{"formula": "a-Al₂O₃ with a surface OH coverage of 7.2 per nm²", "case": "reaction O-H* + Hf(NMe2)4 → O-Hf(NMe2)3* + HNMe2 (Hf(NMe2)4 = tetrakis(dimethylamido)hafnium) at a full inhibitor layer of bis(dimethylamino)dimethylsilane (bound by SiMe2(NMe2)2 + H* → SiC4H12N* + C2H7N; 1.8 per nm²), simulation cell cross-section 1.11 nm²", "xc": "ωB97M-V//r2SCAN+rVV10", "remark": "not checked against measurements; one patch of a glass that a learned potential made; the slab has a lower form", "reaction energy (from the separated reactants to the adsorbed products) [eV]": -1.48, "reaction energy (from the separated reactants to the separated products) [eV]": -0.96}
{"formula": "the gas-phase reaction [Mg(NCO)2]2 → 2 Mg(NCO)2", "xc": "a collision-limit estimate on CCSD(T)//PBE0-D3(BJ)", "remark": "not checked against measurements", "log10 of an upper bound on the high-pressure rate constant in s⁻¹ (200 °C)": -5.8, "log10 of an upper bound on the high-pressure rate constant in s⁻¹ (300 °C)": -1.7, "log10 of an upper bound on the high-pressure rate constant in s⁻¹ (400 °C)": 1.1}